{"formula": "clean Mo(110)", "case": "reaction MoO2Cl2 → MoO2Cl* + Cl* at a full inhibitor layer of butyl(dimethylamino)dimethylsilane (bound by SiMe2(nBu)(NMe2) → SiC8H20N* + ½ H2; 2.0 per nm²), surface cell area 1.54 nm², p = 10 Pa", "xc": "transition-state theory on rev-vdW-DF2//r2SCAN+rVV10", "remark": "not checked against measurements; an upper limit; the adsorbed precursor is ionized, so this holds only at about one per cell; the inhibitors move aside, over an unknown barrier; with estimated vibrations", "log10 of the site-normalized net reaction rate in s⁻¹ at 250 °C, with competing channels neglected": 4.2, "log10 of the site-normalized net reaction rate in s⁻¹ at 400 °C, with competing channels neglected": 4.2, "log10 of the site-normalized net reaction rate in s⁻¹ at 550 °C, with competing channels neglected": 4.1}
{"formula": "the aqueous cleavage of the Si-H bond of Si(OH)3-H by OH⁻", "case": "3 further explicit waters, etchant at 1 mol/L, associative path", "xc": "r2SCAN-D4/SMD//B3LYP-D4", "remark": "this method missed its lab check", "G_rel of the product complex (25 °C, reference: infinitely separated reactants) [kJ/mol]": -101.8}
{"formula": "InP(001) 2×2 surface under H coverage", "case": "neutral S atom on P's site, one hydrogen bonded to each dimer, in-plane cell area 1.39 nm²", "xc": "RPBE//r2SCAN+rVV10", "remark": "r2SCAN+rVV10 missed its lab check", "segregation energy from the ninth atomic layer to the third atomic layer (negative if favourable) [eV]": -0.30, "segregation energy from the ninth atomic layer to the fifth atomic layer (negative if favourable) [eV]": -0.12, "segregation energy from the ninth atomic layer to the seventh atomic layer (negative if favourable) [eV]": -0.06}
{"formula": "GaMe3 adsorbed on a free sheet of graphene", "case": "molecularly adsorbed at 0.77 per nm²", "xc": "r2SCAN+rVV10", "q_ads (Bader, net) [e]": -0.01, "Δφ upon adsorption [eV]": 0.08}
{"formula": "clean W(110)", "case": "N atom (bonded to 3 C, and to W of the surface; one of 2 alike) of intact adsorbed 1,3-dimethylimidazol-2-ylidene, surface coverage 0.88 nm⁻²", "xc": "RPBE ΔSCF on r2SCAN+rVV10 geometries", "remark": "not checked against measurements", "core-level N 1s binding-energy shift (relative to N bonded to 3 C in gaseous IMe, after adding the adsorbate-free surface's work function) [eV]": -0.84}
{"formula": "Cl/c-TaN(100) (cubic phase) with 20.8 Cl atoms nm⁻² adsorbed on the originally clean surface", "case": "0.77 nm² supercell", "xc": "RPBE//r2SCAN+rVV10", "remark": "a rebuilt layer, which a real surface needn't reach; r2SCAN+rVV10's magnetism here may be an artefact; the slab may be too thin; the starting surface has a lower form", "work function (WF) [eV]": 5.66, "shift in work function (ΔΦ) caused by the surface modification [eV]": 2.72}
{"formula": "beta-Si3N4", "case": "aluminum–oxygen complex (Al_Si–O_i), charge +1, spin 1, about C1 symmetry, nucleus: Si with 4 N at 1.71 to 1.78 Å, 1.78 Å from the atom with the most spin", "xc": "DD-PBE0 on HSE06 geometries", "remark": "the isotropic part lacks core polarization", "isotropic HFCC of ²⁹Si [MHz]": 11.8, "²⁹Si anisotropic hyperfine parameter b (with A∥ = a + 2b) [MHz]": -0.19}
{"formula": "C impurity at the Σ7 (321)[-111] symmetric tilt grain boundary of face-centered cubic Rh", "case": "solute concentration at the boundary of 1 atom/0.81 nm²", "xc": "RPBE", "remark": "only its sign in r2SCAN was checked against measurements", "Δ(2γ_int) per solute atom in the Rice-Wang model, solute at its most stable site on either fracture surface (negative = embrittling) [eV]": -0.62}
{"formula": "stack of MoS2, WS2 and WS2 (bottom to top) in AbA BaB CbC stacking", "case": "anion positions in capital letters, lowest plane first, strained to remove the lattice mismatch", "xc": "LDA", "remark": "not checked against measurements", "a [angstrom]": 3.127, "dipole potential step (upper vacuum relative to lower vacuum) [mV]": 119.6, "out-of-plane 2D polarisation (positive upwards) [pC/m]": 1.059}
{"formula": "orthorhombic TiF4", "sg": "Pnma", "xc": "optB88-vdW//rev-vdW-DF2", "remark": "not checked against measurements; has imaginary modes", "Gibbs free energy of formation at 200 °C from solid Ti and F2 gas at 1 bar (harmonic approximation) [eV/atom]": -3.204, "Gibbs free energy of formation at 300 °C from solid Ti and F2 gas at 1 bar (harmonic approximation) [eV/atom]": -3.143, "Gibbs free energy of formation at 400 °C from solid Ti and F2 gas at 1 bar (harmonic approximation) [eV/atom]": -3.083}
{"formula": "Ge dangling bond (backed by two Ge and one O) with P in place of the Ge near the interface of SiO2 on Ge(001)", "case": "Ge side of interface 1, d = 0.6 Å", "xc": "HSE", "remark": "one site in one model; not checked against measurements", "passivation reaction energy (negative if exothermic) exchanging atoms with black P and Ge (Fermi level at mid-gap of Ge) [eV]": -0.50}
{"formula": "hexagonal NbS", "sg": "P-6m2", "xc": "r²SCAN", "remark": "not checked against measurements", "ballistic conductance per unit area across the (0001) plane [×10¹⁵ S/m²]": 1.07, "ballistic conductance per unit area across the (10-10) plane [×10¹⁵ S/m²]": 0.813, "ballistic conductance per unit area across the (11-20) plane [×10¹⁵ S/m²]": 0.816, "ballistic conductance per unit area across the (10-11) plane [×10¹⁵ S/m²]": 0.940, "⟨G/A⟩ in the ballistic limit, averaged over all plane normals [×10¹⁵ S/m²]": 0.910}